DFT results

An O atom (bonded to 2 In and 1 Zn; 2.85 Å from the defect) at interstitial H (charge -1; as H on metal; nearest metals In at 1.9 Å, In at 1.9 Å, In at 2.4 Å, Zn at 2.7 Å and In at 3.0 Å) in amorphous phase of In-Ga-Zn-O with 10:1:1 cation stoichiometry was studied in r2SCAN (remark: such values missed their lab check; a learned potential made the glass; usually not the lowest form at this charge), where its quadrupole coupling C_Q of ¹⁷O equals 4.08 MHz and its field-gradient asymmetry η equals 0.53.

Within LAK on r2SCAN geometries, an O atom (bonded to 1 In, 2 Ga and 1 Zn at 1.85 to 2.21 Å) in non-crystalline InGaZnO₄ (defect-free quenched configuration #6) (remark: such values missed their lab check; a learned potential made the glass) is found to have a quadrupole coupling C_Q of ¹⁷O of -1.90 MHz.

Within r2SCAN, an O atom (bonded to 2 In and 1 Ga at 1.92 to 2.11 Å) in indium gallium oxide (amorphous, 3 In per 1 Ga) (defect-free quenched configuration #4) (remark: such values missed their lab check; a learned potential made the glass) is found to have a quadrupole coupling C_Q of ¹⁷O of 4.55 MHz and a field-gradient asymmetry η of 0.64.

An O atom (bonded to 2 In and 1 Ga; 3.28 Å from the defect) at an O vacancy holding one H (charge -1; as H on metal; the missing O was bonded to 3 In and 1 Zn; nearest metals In at 1.9 Å, In at 2.2 Å, In at 2.2 Å, In at 2.4 Å and Zn at 2.9 Å) in amorphous phase of In-Ga-Zn-O with 4:2:3 cation stoichiometry was studied in r2SCAN (remark: such values missed their lab check; a learned potential made the glass; it may ionize in a larger cell; metals trap two of the electrons, and in HSE06 such forms are almost never as stable as charge +1), where its quadrupole coupling C_Q of ¹⁷O equals 5.18 MHz and its field-gradient asymmetry η equals 0.21.

Within HSE06 on r2SCAN geometries, an O atom (bonded to 2 In and 2 Zn; 2.65 Å from the defect) at an O vacancy holding one H (charge -1; as H on metal; the missing O was bonded to 2 In and 1 Zn; nearest metals In at 1.6 Å, In at 1.8 Å, Zn at 2.3 Å, In at 3.2 Å and In at 3.3 Å) in indium zinc oxide (amorphous, 1 In per 1 Zn) (remark: such values missed their lab check; a learned potential made the glass; the structure isn't a minimum in HSE06; it may ionize in a larger cell; metals trap two of the electrons, and in HSE06 such forms are almost never as stable as charge +1) is found to have a quadrupole coupling C_Q of ¹⁷O of -1.02 MHz.

An O atom (bonded to 2 In and 2 Zn; 3.37 Å from the defect) at an O vacancy (charge 0; the missing O was bonded to 2 In and 1 Zn; nearest metals In at 1.4 Å, In at 2.1 Å, Zn at 2.2 Å, In at 3.2 Å and Zn at 3.3 Å) in amorphous In-Ga-Zn oxide (In:Ga:Zn = 5:1:3) was studied in HSE06 on r2SCAN geometries (remark: such values missed their lab check; a learned potential made the glass), where its quadrupole coupling C_Q of ¹⁷O equals 2.18 MHz.

An O atom (bonded to 2 In and 1 Zn at 1.94 to 2.13 Å) in amorphous phase of In-Ga-Zn-O with 1:1:4 cation stoichiometry (defect-free quenched configuration #4) was studied in LAK on r2SCAN geometries (remark: such values missed their lab check; a learned potential made the glass), where its quadrupole coupling C_Q of ¹⁷O equals 4.25 MHz.

Within r2SCAN, an O atom (bonded to 3 In and 1 Zn; 2.89 Å from the defect) at an O vacancy holding one H (charge -1; as H on metal; the missing O was bonded to 3 In; nearest metals In at 1.9 Å, In at 2.0 Å, In at 2.4 Å, In at 2.7 Å and Zn at 4.0 Å) in indium zinc oxide (amorphous, 5 In per 1 Zn) (remark: such values missed their lab check; a learned potential made the glass; the structure isn't a minimum in HSE06; it may ionize in a larger cell; metals trap two of the electrons, and in HSE06 such forms are almost never as stable as charge +1) is found to have a quadrupole coupling C_Q of ¹⁷O of 1.21 MHz and a field-gradient asymmetry η of 0.85.

An O atom (bonded to 1 In, 1 Ga and 2 Zn; to 1 In, 1 Ga and 1 Zn without the defect; 2.67 Å from the defect) at interstitial H (charge +1; as a hydroxyl; nearest metals Zn at 2.2 Å, Zn at 2.4 Å, Zn at 2.5 Å, Ga at 2.5 Å and In at 2.7 Å) in amorphous phase of In-Ga-Zn-O with 1:1:2 cation stoichiometry was studied in LAK on r2SCAN geometries (remark: such values missed their lab check; a learned potential made the glass), where its quadrupole coupling C_Q of ¹⁷O equals 3.13 MHz.

An O atom (bonded to 2 Ga and 1 Zn; 3.06 Å from the defect) at interstitial H (charge -1; as a hydroxyl; nearest metals Zn at 2.6 Å, Zn at 2.6 Å, Zn at 2.6 Å, Zn at 2.7 Å and Zn at 2.7 Å) in gallium zinc oxide (amorphous, 2 Ga per 1 Zn) was studied in HSE06 on r2SCAN geometries (remark: such values missed their lab check; a learned potential made the glass; metals trap two of the electrons, and in HSE06 such forms are almost never as stable as charge +1; includes a lasting rearrangement of the glass; the sign means little, as η is near 1), where its quadrupole coupling C_Q of ¹⁷O equals 5.27 MHz.

Within r2SCAN, an O atom (bonded to 1 In and 2 Ga; 3.44 Å from the defect) (the higher in coupling of 2 such) at an O vacancy (charge +2; the missing O was bonded to 1 In and 2 Ga; nearest metals Ga at 1.7 Å, Ga at 1.9 Å, In at 2.2 Å, In at 3.2 Å and Ga at 3.5 Å) in indium gallium oxide (amorphous, 1 In per 2 Ga) (remark: such values missed their lab check; a learned potential made the glass) is found to have a quadrupole coupling C_Q of ¹⁷O of 6.11 MHz and a field-gradient asymmetry η of 0.87.

Within r2SCAN, an O atom (bonded to 1 In, 1 Ga and 2 Zn at 1.90 to 2.28 Å) in amorphous phase of In-Ga-Zn-O with 2:1:1 cation stoichiometry (defect-free quenched configuration #5) (remark: such values missed their lab check; a learned potential made the glass) is found to have a quadrupole coupling C_Q of ¹⁷O of -1.93 MHz and a field-gradient asymmetry η of 0.45.

An O atom (bonded to 2 In and 2 Ga; 2.35 Å from the defect) at interstitial H (charge -1; as H on metal; nearest metals Ga at 1.7 Å, In at 1.8 Å, Zn at 2.7 Å, In at 3.2 Å and In at 3.3 Å) in amorphous phase of In-Ga-Zn-O with 3:1:1 cation stoichiometry was studied in r2SCAN (remark: such values missed their lab check; a learned potential made the glass; usually not the lowest form at this charge), where its quadrupole coupling C_Q of ¹⁷O equals 2.27 MHz and its field-gradient asymmetry η equals 0.65.

Within r2SCAN, an O atom (bonded to 1 Ga and 3 Zn at 1.86 to 2.22 Å) in gallium zinc oxide (amorphous, 1 Ga per 5 Zn) (defect-free quenched configuration #2) (remark: such values missed their lab check; a learned potential made the glass) is found to have a quadrupole coupling C_Q of ¹⁷O of 3.48 MHz and a field-gradient asymmetry η of 0.71.

An O atom (bonded to 1 In, 1 Ga and 2 Zn; 3.32 Å from the defect) at an O vacancy holding two H (charge +2; as one H on metal and a hydroxyl; the missing O was bonded to 1 In and 3 Zn; nearest metals Zn at 1.8 Å, In at 2.0 Å, Zn at 2.4 Å, Zn at 2.4 Å and In at 3.6 Å) in amorphous phase of In-Ga-Zn-O with 5:1:6 cation stoichiometry was studied in LAK on r2SCAN geometries (remark: such values missed their lab check; a learned potential made the glass; includes a lasting rearrangement of the glass), where its quadrupole coupling C_Q of ¹⁷O equals -3.01 MHz.

Within r2SCAN with semicore states, an O atom (bonded to 1 In and 3 Ga at 1.93 to 2.11 Å) in indium gallium oxide (amorphous, 1 In per 5 Ga) (defect-free quenched configuration #2) (remark: such values missed their lab check; a learned potential made the glass) is found to have a quadrupole coupling C_Q of ¹⁷O of 1.59 MHz.